Simulation summary

According to r²SCAN+rVV10, Ca2Mg2Zn4As2Te3Se2 [R3m] has a shear modulus μ of 24 GPa and a modulus of elasticity in tension of 61 GPa. According to DFT-r2SCAN, LaTh3Ru4 [P21/m] has an area-averaged γ of the equilibrium crystal shape (ECS) of 1.02 J/m^2, a proportion of the equilibrium particle surface occupied by the dominant facet type of 38 %, a particle flatness (Wulff model) of 1.57, a particle elongation (Gibbs–Wulff construction) of 1.05, a Wulff shape sphericity Ψ of 0.88 and a formation energy ΔE_f for a 5 nm crystallite of -0.240 eV per atom. At the DFT-HSE06 level, Al3AsS3 [Pc] shows a calculated E_gap of 3.15 eV. At the r²SCAN+rVV10 level, HfReO4(AsO4) [P21/m] shows a heat of formation of -2.16 eV per atom. At the DFT-r2SCAN level, NaLiLa4Co2O12 [P21/c] shows a heat of formation of -2.53 eV per atom. At the DFT-r2SCAN level, BaNb3O6 [P63/mcm] shows a total magnetic moment per atom of 0.00 μB/atom. At the DFT-r2SCAN level, LiTi3O4 [P-31m] shows a shear modulus μ of 55 GPa and a modulus of elasticity in tension of 144 GPa. At the RPBE level, a (1 0 5) slab of Fe5Al4Si [P4/mmm] (remark: on (105), next to Al and Fe) shows a RPBE activation energy for N2* dissociation of 2.16 eV, an activation barrier E_a for dissociating gaseous N2 on the surface, calculated with the RPBE functional of 1.77 eV, a dissociative chemisorption energy of N2 with fragments on neighbouring sites at the RPBE level of 0.43 eV and a RPBE transition-state energy for N2 dissociation of 1.77 eV. According to r²SCAN+rVV10, CeTeCl [Pnma] has a shear modulus μ of 31 GPa and a modulus of elasticity in tension of 81 GPa. According to DFT-PBEsol, the (130) surface of Nb2AuN [Cmcm] has a workfunction of 4.00 eV. According to DFT-r2SCAN, MnWN2 [P63/mmc] has a heat of formation of -0.63 eV per atom. According to DFT-r2SCAN, the (110) surface of LuNi3B2 [Cmmm] (no spin) has a γ_surf of 2.19 J/m^2.